DFT results

α-cristobalite SiO2(101) with 4.9 single silanols per nm², band of the bend of OH bonded to Hf and Si (one mode per cell) at the reacting site before the step O-HfCl3* + tBuOH → O-HfCl2(OtBu)* + HCl (earlier: HfCl4 binds at O-H and loses Cl as HCl), 1.6 nm² cell by r²SCAN+rVV10 (remark: such values missed their lab check in r2SCAN+rVV10) → harmonic wavenumber 1131 cm-1, harmonic wavenumber with D in place of H 870 cm-1
β-Si3N4(0001) with 6.0 NH2 and 6.0 NH per nm², band of the C-C stretch of CH2 bonded to C and Ru (mixed with the umbrella of CH3 bonded to C; scissor of CH2 bonded to C and Ru; the higher in wavenumber of 2 such; one mode per cell) at the reacting site after the step Ru(dmbd)(CO)3 → Ru(dmbd)(CO)2* + CO (dmbd = 2,3-dimethylbutadiene), 1.5 nm² cell by r²SCAN+rVV10 (remark: such values missed their lab check in r2SCAN+rVV10; the product may have lower forms) → harmonic wavenumber 1342 cm-1
hydroxylated monoclinic HfO2(-111), with 2.3 terminal OH and 2.3 bridging OH per nm², band of the bend of OH bonded to two Hf (the 2nd highest in wavenumber of 3 such; one mode per cell) at the reacting site before the step O-H* + HfCp2Cl2 → O-Hf(C5H5)2Cl* + HCl, 1.3 nm² cell by rev-vdW-DF2 (remark: such values missed their lab check in r2SCAN+rVV10; other bonds also changed, which the equation doesn't show) → harmonic wavenumber 708 cm-1
hydroxyl-covered (0001) face of alpha-Al2O3 with 15.3 bridged OH groups/nm², band of the O-H stretch of hydrogen-bonded OH bonded to two Al (the 2nd highest in wavenumber of 4 such; one mode per cell) at the reacting site after the step O-H* + (O)2HfCl2* → (O)3HfCl* + HCl (earlier: HfCl4 binds at O-H and loses Cl as HCl, then the grafted group loses Cl as HCl to another O-H), simulation cell of 1.4 nm² by r²SCAN+rVV10 (remark: such values missed their lab check in r2SCAN+rVV10; the product may have lower forms) → harmonic wavenumber 3768 cm-1, harmonic wavenumber with D in place of H 2740 cm-1
gallium mononitride (GaN), (Si_Ga + Al_Ga) complex, charge +1, Cs symmetry, local vibrational mode: the 7th highest of 9 found about its light atoms, in a phonon gap by r2SCAN (remark: its lab check passed, but had no case like this; further local modes may be missing) → harmonic wavenumber 396 cm-1, harmonic wavenumber (³⁰Si in place of ²⁸Si at the defect's Si) 392 cm-1